{"compound": "dissociative electron ionisation of an isolated Ru(NH₂)₃ molecule into Ru(NH₂)₂⁺, neutral NH₂ and 2 outgoing electrons", "method": "ωB97M-V//ωB97X-D3(BJ)", "remark": "not checked against measurements", "thermodynamic energy threshold E_thr at 0 K [eV]": 10.58}
{"compound": "aqueous-phase hydrolysis of the Si-O linkage by H₃O⁺ in the Si(OH)₂F-OSiH₃ cluster representing SiO₂", "system": "associative alternative to the lowest reaction path identified, at 1 M etchant with 2 more explicit waters", "method": "r2SCAN-D4/SMD//B3LYP-D4", "remark": "this method missed its lab check; the vibrations don't confirm a saddle; probably too high, as the hydronium must stay beside the bond", "Δ‡G at 25 °C (greatest increase from the reactants or any preceding local minimum) [kJ/mol]": 76.7}
{"compound": "C", "space_group": "No. 227", "system": "substitutional yttrium atom", "method": "r2SCAN meta-GGA", "net atomic charge of Y from Bader analysis, defect charge state +2 [e]": 1.65, "net atomic charge of Y from Bader analysis, defect charge state +1 [e]": 1.63, "net atomic charge of Y from Bader analysis, defect charge state 0 [e]": 1.60, "net atomic charge of Y from Bader analysis, defect charge state -1 [e]": 1.55}
{"compound": "amorphous In-Ga-Zn-O (In:Ga:Zn = 1:1:4)", "system": "O atom (bonded to 2 In and 1 Zn; 2.78 Å from the defect) at an O vacancy holding one H (charge +1; as H on metal; the missing O was bonded to 1 In, 1 Ga and 2 Zn; nearest metals Ga at 1.9 Å, Zn at 2.0 Å, In at 2.5 Å, Zn at 2.6 Å and Zn at 3.3 Å)", "method": "LAK on r2SCAN geometries", "remark": "such values missed their lab check; a learned potential made the glass", "¹⁷O quadrupole coupling C_Q (eQV_zz/h) [MHz]": 4.79}